DFT results

r2SCAN+rVV10 gives CuMgHg2GaTe5 [C2221] (temperature: 300) a c-axis phonon thermal conductivity κph at T = 300 K (Boltzmann transport equation, r²SCAN meta-GGA) of 0.74 W m-1 K-1.
AMSET without the carriers' screening of phonons (r2SCAN's bands fitted to HSE06's, with spin-orbit coupling) gives CdSb2 [I4_122] (temperature: 600, bands: hse06, carriers: holes, doping: 19) an intrinsic hole–polar-phonon scattering rate at 600 K of 68.7 per ps and a p-type Seebeck coefficient S (10¹⁹ cm⁻³, 600 K, AMSET) of 416 μV/K.